DFT results

| crystal | symmetry | functional | reflectance (450 nm) [%] | reflectance (550 nm) [%] | reflectance (633 nm) [%] | reflectance (650 nm) [%] |
|---|---|---|---|---|---|---|
| Sn3AsTeSe | P21/m, No. 11 | r²SCAN+rVV10 | 62 | 61 | 56 | 56 |
| Mg3Ru2RhSn3 | P-62m, No. 189 | r2SCAN | 36 | 44 | 50 | 51 |
| YCdZn | P-62m, No. 189 | r2SCAN | 53 | 59 | 57 | 56 |
| TaRh6Pt2 | C2/m, No. 12 | r2SCAN | 67 | 69 | 73 | 73 |
| NbFe4Al | F-43m, No. 216 | r2SCAN | 55 | 58 | 54 | 56 |
| Pt7CuBi2Sb2 | I4/mmm, No. 139 | r2SCAN | 58 | 63 | 67 | 67 |
| Y3Cu2Ga | P-3m1, No. 164 | r2SCAN | 43 | 44 | 46 | 47 |
| MgRuIn2 | Cmcm, No. 63 | r2SCAN | 45 | 48 | 55 | 56 |
| UIr3B2 | P6/mmm, No. 191 | r2SCAN | 55 | 57 | 59 | 59 |
| LaRu2RhGa4 | R-3m, No. 166 | r2SCAN | 47 | 47 | 49 | 49 |
| LaMg2AgAu4 | R-3m, No. 166 | r2SCAN | 59 | 67 | 69 | 68 |
| NiAgAu2 | P4/mmm, No. 123 | r2SCAN | 57 | 63 | 65 | 65 |